* K2CeCuCl8 [P-1]: HSE sizes of the largest moments within atomic spheres (Cu) 0.66 μB
* Mo2O16P4Sr [P2_1/c, no. 14]: HSE sizes of the largest moments within atomic spheres (Mo) 0.42 μB
* MoO4Ta [Cmmm, no. 65]: HSE sizes of the largest moments within atomic spheres (Mo) 1.68 μB
* C22H24CuN6O10 [P-1, no. 2]: HSE sizes of the largest moments within atomic spheres (Cu) 0.75 μB